First-principles data

Ru₂Al₃ (I4/mmm), free-standing 0.92 nm diameter [100] nanowire, Al₉Ru₆ per period, 15 atoms in total | PBEsol on rescaled r²SCAN geometries (remark: not checked against measurements) | excess energy over the bulk crystal (0 K) 0.972 eV/atom | excess energy per nominal surface area (0 K) 2.65 J/m²
LiF (Fm-3m), in shear on (001) along [110], other stresses relaxed | DFT (r2SCAN) | shear modulus (at small strain) 70 GPa